Simulation summary

According to r2SCAN+rVV10//rev-vdW-DF2, CH3NC(CH3)NCH2 adsorbed on Co(0001) (remark: the same calculation in rev-vdW-DF2 missed its lab check on binding energies) has a G_ads (harmonic), 10 Pa, 200 °C of -1.19 eV, a G_ads (harmonic), 10 Pa, 300 °C of -0.90 eV and a G_ads (harmonic), 10 Pa, 400 °C of -0.61 eV.
According to rev-vdW-DF2, HCN surface species on a TaSi₂(10-12) slab with silicon termination (remark: this method missed its lab check on binding energies) has a G_ads (harmonic), 10 Pa, 200 °C of -0.77 eV, a G_ads (harmonic), 10 Pa, 300 °C of -0.51 eV and a G_ads (harmonic), 10 Pa, 400 °C of -0.24 eV.
At the rev-vdW-DF2 level, the SiH₃OC(CF₃)(CHC(CF₃)(O)) surface species on Rh(211) (remark: this method missed its lab check on binding energies; some starts fell apart, so it may be short-lived) shows a G_ads (harmonic), 10 Pa, 200 °C of -0.93 eV, a G_ads (harmonic), 10 Pa, 300 °C of -0.63 eV and a G_ads (harmonic), 10 Pa, 400 °C of -0.32 eV.
At the optB88-vdW//rev-vdW-DF2 level, Ni(iPr-dad)2 adsorbed on Al/Ni-terminated NiAl(110) (iPr-dad: 1,4-diisopropyl-1,4-diazabutadiene) (remark: the same calculation in rev-vdW-DF2 missed its lab check on binding energies) shows a G_ads (harmonic), 10 Pa, 200 °C of 0.07 eV, a G_ads (harmonic), 10 Pa, 300 °C of 0.37 eV and a G_ads (harmonic), 10 Pa, 400 °C of 0.66 eV.
At the rev-vdW-DF2 level, cyclic CH₂CH₂CH₂CH₂CHCH adsorbed on the Si-terminated (10-11) surface of hexagonal MoSi₂ (remark: this method missed its lab check on binding energies) shows a G_ads (harmonic), 10 Pa, 200 °C of -0.02 eV, a G_ads (harmonic), 10 Pa, 300 °C of 0.26 eV and a G_ads (harmonic), 10 Pa, 400 °C of 0.54 eV.
At the optB88-vdW//rev-vdW-DF2 level, the Si(CH₃)₃(OC(CH₃)(CHC(CH₃)(O))) adsorbate on the (111) surface of iridium (remark: the same calculation in rev-vdW-DF2 missed its lab check on binding energies) shows a G_ads (harmonic), 10 Pa, 200 °C of -0.59 eV, a G_ads (harmonic), 10 Pa, 300 °C of -0.25 eV and a G_ads (harmonic), 10 Pa, 400 °C of 0.10 eV.
At the optB88-vdW//rev-vdW-DF2 level, CH₃OH on the mixed aluminum/scandium-terminated Al₃Sc (111) surface (remark: the same calculation in rev-vdW-DF2 missed its lab check on binding energies) shows a G_ads (harmonic), 10 Pa, 200 °C of 0.21 eV, a G_ads (harmonic), 10 Pa, 300 °C of 0.44 eV and a G_ads (harmonic), 10 Pa, 400 °C of 0.66 eV.
At the optB88-vdW//rev-vdW-DF2 level, Hacac adsorbed on Si-terminated MnP-type RhSi(011) (axes b < a < c) (Hacac: acetylacetone (enol)) (remark: the same calculation in rev-vdW-DF2 missed its lab check on binding energies) shows a G_ads (harmonic), 10 Pa, 200 °C of -0.13 eV, a G_ads (harmonic), 10 Pa, 300 °C of 0.16 eV and a G_ads (harmonic), 10 Pa, 400 °C of 0.45 eV.
According to r2SCAN+rVV10//rev-vdW-DF2, SiH3N(C(CH3)(NCH3))(CH3) adsorbed on Sc/Si-terminated ScSi(010) (axes c < a < b) (remark: the same calculation in rev-vdW-DF2 missed its lab check on binding energies) has a G_ads (harmonic), 10 Pa, 200 °C of -0.96 eV, a G_ads (harmonic), 10 Pa, 300 °C of -0.63 eV and a G_ads (harmonic), 10 Pa, 400 °C of -0.30 eV.
At the rev-vdW-DF2 level, Al(CH₃)₂F(ads) on Mo(111) (remark: this method missed its lab check on binding energies) shows a G_ads (harmonic), 10 Pa, 200 °C of -1.60 eV, a G_ads (harmonic), 10 Pa, 300 °C of -1.30 eV and a G_ads (harmonic), 10 Pa, 400 °C of -1.01 eV.
At the optB88-vdW//rev-vdW-DF2 level, the SiH₃N(C(CH₃)(NCH(CH₃)₂))(CH(CH₃)₂) surface species on (110)-oriented, Co/Si-terminated CoSi₂ (remark: the same calculation in rev-vdW-DF2 missed its lab check on binding energies; some starts fell apart, so it may be short-lived) shows a G_ads (harmonic), 10 Pa, 200 °C of 0.50 eV, a G_ads (harmonic), 10 Pa, 300 °C of 0.78 eV and a G_ads (harmonic), 10 Pa, 400 °C of 1.07 eV.
According to r2SCAN+rVV10//rev-vdW-DF2, NH₃(ads) on Ru(10-15) (remark: the same calculation in rev-vdW-DF2 missed its lab check on binding energies) has a G_ads (harmonic), 10 Pa, 200 °C of -0.37 eV, a G_ads (harmonic), 10 Pa, 300 °C of -0.16 eV and a G_ads (harmonic), 10 Pa, 400 °C of 0.05 eV.
According to rev-vdW-DF2, cyclo[C(CH2CH3)(SiCl3)CHCHCHCH] adsorbed on Ru/Si-terminated CsCl-type RuSi(110) (remark: this method missed its lab check on binding energies) has a G_ads (harmonic), 10 Pa, 200 °C of 0.51 eV, a G_ads (harmonic), 10 Pa, 300 °C of 0.82 eV and a G_ads (harmonic), 10 Pa, 400 °C of 1.13 eV.
According to RPBE//rev-vdW-DF2, AlHCl₂ surface species on an Al₃Ti(110) slab with aluminum termination (remark: the same calculation in rev-vdW-DF2 missed its lab check on binding energies) has a G_ads (harmonic), 10 Pa, 200 °C of 0.04 eV, a G_ads (harmonic), 10 Pa, 300 °C of 0.29 eV and a G_ads (harmonic), 10 Pa, 400 °C of 0.55 eV.
At the r2SCAN+rVV10//rev-vdW-DF2 level, Cl_ad on the N/Ti-terminated (100) facet of TiN (remark: the same calculation in rev-vdW-DF2 missed its lab check on binding energies) shows a G_ads (harmonic), 10 Pa, 200 °C of -3.23 eV, a G_ads (harmonic), 10 Pa, 300 °C of -3.03 eV and a G_ads (harmonic), 10 Pa, 400 °C of -2.83 eV.
At the optB88-vdW//rev-vdW-DF2 level, Ru(dmbd)(CO)3 adsorbed on Al-terminated RuAl(100) (dmbd: 2,3-dimethylbutadiene) (remark: the same calculation in rev-vdW-DF2 missed its lab check on binding energies) shows a G_ads (harmonic), 10 Pa, 200 °C of 0.09 eV, a G_ads (harmonic), 10 Pa, 300 °C of 0.41 eV and a G_ads (harmonic), 10 Pa, 400 °C of 0.73 eV.